Compound & Symmetry & System & Theory & Remark & Result \\
\hline
an adlayer of SiF on Ir(111) & - & 1.03 nm² cell & rev-vdW-DF2 & the surface itself rearranges & average formation energy ΔE$_{form}$ per adsorbed species at 11.6 adsorbates/nm², with gaseous HF, SiH$_{4}$ and H$_{2}$ as references -2.50 eV \\
monoclinic gallia & - & O-site C adjacent to O-site N, charge 0, spin 1/2, on the O site with 3 Ga at a mean 1.87 Å and the O site with 3 Ga at a mean 1.87 Å, about Cs symmetry, nucleus: Ga with 3 O at 1.83 to 1.84 Å and 1 N at 1.97 Å, 2.75 Å from the atom with the most spin, mean of 2 alike & DD-PBE0 on HSE06 geometries & this charge is never the stable one; the isotropic part lacks core polarization & ⁶⁹Ga isotropic hyperfine coupling 173 MHz; b(⁶⁹Ga) (axial hf term, A∥ = a + 2b) 12.0 MHz \\
one HF molecule on free-standing monolayer h-BN with a divacancy & - & in its physisorption well & r²SCAN+rVV10 & the molecule can also react with the sheet & maximal single-atom displacement in the host sheet 0.11 Å; total spin magnetic moment 0.00 Bohr magnetons \\
C-type yttrium(III) oxide & - & Ag interstitial, with the pure elements as reservoirs & hybrid DFT (HSE06) & a lower state may be missing; the guest may have taken a host atom's site; not checked against measurements & formation energy in the -1 charge state with the Fermi level at the valence band maximum 9.43 eV \\
amorphous Si3N4 with 4.3 NH2 and 4.3 NH per nm² & - & reaction Mo(MeCp)(CO)2(NO) → Mo(MeCp)(CO)(NO)* + CO (Mo(MeCp)(CO)2(NO) = dicarbonyl(methylcyclopentadienyl)(nitrosyl)molybdenum), 1.16 nm² cell & optB88-vdW//r²SCAN+rVV10 & r2SCAN+rVV10 missed its lab check on barriers; its edge-sharing tetrahedra may be unusually reactive; one patch of a glass that a learned potential made; the slab has a lower form & E$_{TS}$ − E$_{IS}$, with the adsorbed state as initial state (IS) 1.26 eV; transition-state energy referenced to the reactants at infinite separation 0.27 eV \\
amorphous oxide of In and Zn in the atomic ratio 1:1 & - & O atom (bonded to 1 In and 3 Zn; 3.19 Å from the defect) at an O vacancy holding one H (charge +1; as H on metal; the missing O was bonded to 1 In and 3 Zn; nearest metals Zn at 1.9 Å, Zn at 2.0 Å, Zn at 2.1 Å, Zn at 2.7 Å and In at 3.0 Å) & LAK on r²SCAN geometries & such values missed their lab check; a learned potential made the glass; includes a lasting rearrangement of the glass & electric quadrupole coupling constant C_Q of the O-17 nucleus -1.60 MHz \\
clean Rh(111) surface & - & Si atom (in C2H6Si; bonded to 2 C, and to 3 Rh of the surface) of reacted SiMe3Cl (split into C2H6Si (on Rh), CH3 (on Rh) and Cl (on Rh)), coverage 1.01 per nm² & r²SCAN ΔSCF on r²SCAN+rVV10 geometries & its lab check passed, but had no case like this; other products may be lower & Si 2p3/2 BE (vs. E$_{F}$, one-point calibration to experiment) 99.23 eV \\
gaseous CoOI⁻ & - & quartet, anion of: iodooxocobalt & ωB97X-D3(BJ) & - & harmonic frequency 1 of 4 (lowest to highest) 110 cm⁻¹; harmonic frequency 2 of 4 (lowest to highest) 111 cm⁻¹; harmonic frequency 3 of 4 (lowest to highest) 210 cm⁻¹; harmonic frequency 4 of 4 (lowest to highest) 883 cm⁻¹ \\
O–W pair (neutral atoms, isolated) & - & lowest electronic state found, relative to the separate atoms & scalar-relativistic r²SCAN & not checked against measurements; lacks spin-orbit coupling, which matters here & interaction energy ΔE$_{int}$ at 1.4 Å -3.589 eV; interaction energy ΔE$_{int}$ at 1.5 Å -5.873 eV \\
Si$_{3}$N$_{4}$/Si(111) & - & Si atom (bonded to 4 N at 1.69 to 1.76 Å; 5.3 Å into the amorphous Si3N4 from the interface) in a stack & hybrid DFT (HSE06) & one small model of the interface & IAO atomic charge of silicon in the electronic ground state 1.46 e \\
SiO$_{2}$ (amorphous, low density) & - & one HCl molecule & PBE0-D3(BJ) on r²SCAN+rVV10 geometries & not checked against measurements; the glass is a bond-switching model; in some cells the top is approximate, as no saddle converged & overall permeation barrier along the optimal minimum-energy path (MEP) through the glass, referenced to the isolated gas species (5-cell median) -0.07 eV; median percolation barrier for diffusion through 5 glass cells, each measured from its deepest site 0.35 eV \\
Ru(0001) with a quarter monolayer of atomic oxygen adsorbed at hcp hollows in a (2×2) arrangement & - & intact adsorbed H2Se, coverage 0.99 per nm² & r²SCAN on r²SCAN+rVV10 geometries & at best metastable, as a reacted form is lower & Φ_(surface+adsorbate) 4.62 eV \\
SF$_{4}$ on clean W(110) & - & coverage 0.88 per nm², intact & r²SCAN+rVV10 & at best metastable, as a reacted form is lower in r2SCAN+rVV10 & shortest bond from adsorbate F to surface W 2.31 Å; largest change in S–F bond distance upon adsorption 0.145 Å \\
wurtzite-structure AlN containing 16.7 at.% zinc and 16.7 at.% titanium relative to total cations & - & (0001) film at -3% biaxial strain, one quasi-random Al32Zn8Ti8N48 cell & DFT-LDA & not checked against measurements & a-axis length 3.048 Å; lattice constant c 5.110 Å \\
wurtzite-structure ZnO with 4.17% of its cation sites occupied by Mg & - & stress-free, one quasi-random Zn46Mg2O48 cell & r²SCAN+rVV10 & this method missed its lab check & ε$_{∞}$,⊥ 4.27; electronic dielectric constant along [0001] 4.34 \\
Cu_In-H complex near the amorphous Al$_{2}$O$_{3}$/bixbyite In$_{2}$O$_{3}$(001) interface & - & 3.7 Å into the bixbyite In2O3 from interface 1 & hybrid DFT (HSE06) & one site in one model; this method missed its lab check & isotropic 63Cu hyperfine splitting constant of the atom bearing the most spin density, in the 0 charge state -400.8 MHz \\
TbScO$_{3}$ (perovskite) & - & stress-free, space group Pnma, pseudocubic axes a ≤ b ≤ c & DFT (PBEsol) & not checked against measurements & mean interoctahedral B–X–B bond angle 140.3 °; maximum lattice angle deviation from 90° 3.0 ° \\
bare (100) face of TiN & - & reaction Ru(chd)(CO)3 → Ru(chd)(CO)2* + CO* (Ru(chd)(CO)3 = tricarbonyl(1,3-cyclohexadiene)ruthenium) at a full inhibitor layer of butanethiol (bound by BuSH → C4H9S* + ½ H2; 5.6 per nm²), less one molecule per cell,, 1.78 nm² cell, gas at 10 Pa & transition-state theory on r²SCAN+rVV10 & not checked against measurements; an upper limit; from a constrained structure, not a true saddle; the inhibitors move aside, over an unknown barrier; the reference layer relaxed to a lower form; the true top may be higher; with estimated vibrations & Arrhenius activation energy E$_{a}$ with the adsorbed state as initial state, T = 250 °C 2.29 eV; log10 of the prefactor of the reaction from the adsorbed state in s⁻¹ at 250 °C 11.3; log10[k(250 °C)/s⁻¹] for the adsorbed precursor state reacting -10.7; log10 of the reaction probability at 250 °C -25.2 \\
amorphous phase of InGaZnO$_{4}$ (3 K/ps quench) & - & O atom (bonded to 1 In, 1 Ga and 1 Zn; 3.43 Å from the defect) at interstitial H (charge -1; as a hydroxyl; nearest metals Zn at 2.5 Å, Zn at 2.6 Å, Ga at 2.7 Å, Zn at 2.8 Å and Ga at 3.2 Å) & DFT (r2SCAN) & not checked against measurements; a learned potential made the glass; metals trap two of the electrons, and in HSE06 such forms are almost never as stable as charge +1; includes a lasting rearrangement of the glass; without the cell's charged background, about 0.2 eV higher per unit of positive charge; with the core hole its sign may differ & O 1s binding energy shift without final-state effects, relative to the O average in the defect-free film 0.06 eV; initial-state contribution to the O 1s binding energy shift, referenced to the same atom with no defect present -0.22 eV \\
gas-phase ion-pair formation e⁻ + nBuOH → CH3CH2CH2CH2O⁺ (rearranged) + H⁻ + e⁻ & - & parent molecule: 1-butanol & ωB97M-V//ωB97X-D3(BJ) & not checked against measurements & thermochemical threshold at 0 K 9.60 eV \\
amorphous Ta$_{2}$O$_{5}$ with 4.7 OH/nm² & - & reaction O-H* + Mo(NtBu)2(NMe2)2 → O-Mo(NtBu)(NHtBu)(NMe2)2* (Mo(NtBu)2(NMe2)2 = bis(tert-butylimido)bis(dimethylamido)molybdenum), 1.27 nm² cell & rev-vdW-DF2//r²SCAN+rVV10 & not checked against measurements; one patch of a glass that a learned potential made; the slab has a lower form & energy change of reaction from isolated reactants to adsorbed products -1.69 eV \\
carbon & Fd$\bar{3}$m, No. 227 & under a constant hydrostatic pressure of 8 GPa, in tension along [111], other stresses relaxed, stress and strain counted from the hydrostatic state & RPBE & - & tensile Cauchy stress σ at a strain of 1% 11.6 GPa; tensile Cauchy stress σ at a strain of 2.5% 27.7 GPa; tensile Cauchy stress σ at a strain of 5% 50.6 GPa; tensile Cauchy stress σ at a strain of 7.5% 68.5 GPa; tensile Cauchy stress σ at a strain of 10% 81.1 GPa; tensile Cauchy stress σ at a strain of 12.5% 86.9 GPa \\
otherwise H-saturated Ge(001)(2×1) & - & reaction SiH4(g) → SiH3* + H* (dissociative adsorption) at the two atoms of one dimer (bare Ge and bare Ge), 2.56 nm² cell & HSE06-D3(BJ)//r²SCAN+rVV10 & not checked against measurements & precursor-state adsorption energy before reaction (negative = bound) -0.45 eV; energy of the product relative to the separated reactants -1.79 eV \\
Sc-doped polar orthorhombic HfO$_{2}$ (Pca2₁) with Sc on 6.25% of cation sites and charge-compensating vacancies on 1.56% of O sites & - & (111) film at -3% biaxial strain, one quasi-random Hf30Sc2O63 cell & r²SCAN+rVV10 & - & effective coordination number around Sc 6.3; average bond length of Sc 2.112 Å; effective coordination number around Hf 6.7; average bond length of Hf 2.106 Å; effective coordination number around O 3.4; average bond length of O 2.105 Å \\
dissociation of adsorbed HCN into adsorbed CN and H on the Al/Ni-terminated NiAl(110) surface & - & - & r²SCAN+rVV10//rev-vdW-DF2 & not checked against measurements & reaction energy for separately adsorbed reactants and products -0.13 eV \\
slab model of the tetragonal ZrO$_{2}$ (100) surface (P42/nmc, free-standing, 16 cation layers) & - & indexed on a 3.6 × 3.6 × 5.2 Å cell, bare & r²SCAN+rVV10 & this method missed its lab check & percentage change from bulk in the separation of cation layers 7 and 8 (labelled from the surface inwards, mean of upper and lower faces) -3.7 %; percentage change from bulk in the separation of cation layers 8 and 9 (labelled from the surface inwards, mean of upper and lower faces) 3.2 % \\
zinc-blende SiGe & F$\bar{4}$3m, No. 216 & Si-site P adjacent to the H interstitial, an ordered alloy, charge 0, atom: Ge with 3 Si at 2.42 Å and 1 P at 2.73 Å, 2.7 Å from the defect & HSE06 ΔSCF on r²SCAN geometries & such values missed their lab check; one k-point can split like atoms by about 0.3 eV & Ge 2p binding energy shift with respect to the pristine bulk -0.59 eV \\
nitrogen-on-oxygen substitutional defect in In$_{2}$O$_{3}$ (amorphous) & - & at an O site originally bonded to In at 2.09 Å, In at 2.10 Å, In at 2.17 Å & HISS & a learned potential made the glass; not checked against measurements, and a related check on crystals missed; one site in one model & (1-/1+) level's depth below the conduction band minimum 0.76 eV; (1-/1+) level relative to the valence band maximum 2.10 eV \\
oxygen vacancy (V_O) close to the interface between amorphous HfO$_{2}$ and amorphous InGaZn$_{4}$O$_{7}$ & - & 0.6 Å into the amorphous InGaZn4O7 from interface 1, total charge 0, reaction: the O vacancy + H2 → 2 H on its cations & r²SCAN+rVV10 & one path at one site in one model; the H2 is bound to the site; the reactants have a lower arrangement; not checked against measurements & activation energy of the forward reaction 0.04 eV \\
gas-phase dissociation InMe(OMe) → In(OMe) + CH3 & - & - & r²SCAN-D4//ωB97X-D3(BJ) & not checked against measurements & BDE(0 K) 0.63 eV \\
adsorbed tin cluster of 2 atoms on the clean Ta-terminated θ-TaN(0001) surface & - & lowest flat-lying form & DFT (PBEsol) & - & d$_{min}$(Sn-Sn) in the cluster 3.01 Å; shortest adsorbate–Ta(surface) distance 2.84 Å; Q$_{Bader}$ of the cluster -0.34 e; cluster-projected net spin moment, Hirshfeld scheme 0.0 Bohr magnetons; metal–support adhesion energy of the whole cluster, with the free cluster held in its adsorbed shape (positive if bound) 7.24 eV \\
Si(111) covered by 1 ML F (one per top Si atom) & - & etch step (*Si)3SiF + H(g) → (*Si)2SiHF + *Si• (H• breaking the Si-Si back bond), 1.15 nm² cell & RPBE//r²SCAN+rVV10 & r2SCAN+rVV10 missed its lab check on barriers; its electronic state is in doubt; semilocal DFT tends to lower or remove radicals' barriers; the saddle may be that of another motion & energy barrier for the back reaction 0.92 eV \\